Computed values

Task: estimate the GGA-PBEsol result for the (001) Ta<sub>4</sub>N<sub>5</sub> surface [I4/m].
Answer: WF 3.14 eV

Task: estimate the r²SCAN result for AlGaAg<sub>2</sub>O<sub>4</sub> [P-3m1].
Answer: a-axis lattice thermal conductivity at 300 K (r2SCAN, phonon BTE) 27.91 W m⁻¹ K⁻¹, lattice thermal conductivity along the b axis at 300 K (BTE, r2SCAN) 27.91 W m⁻¹ K⁻¹, c-axis κ<sub>lat</sub> at 300 K from first-principles Boltzmann transport (r²SCAN) 26.01 W m⁻¹ K⁻¹, MFP below which phonons contribute 50% of κ<sub>lat</sub> at 300 K (r²SCAN, BTE) 41.2 nm, isotropic average of the lattice thermal conductivity tensor at 300 K without isotopic disorder (phonon Boltzmann equation, r2SCAN meta-GGA) 27.74 W m⁻¹ K⁻¹ and four-phonon scattering fraction for heat-carrying modes at 300 K from the Boltzmann transport equation with r2SCAN 12.0 %

Q: What does r2SCAN+U give for ZnPt3O6 [Cmmm]?
A: The G is 68 GPa and the Young's modulus (Y) is 186 GPa.

Task: estimate the r²SCAN result for the (001) TbK<sub>3</sub>F<sub>6</sub> surface [P2<sub>1</sub>/c].
Answer: surface energy σ 0.36 J m-2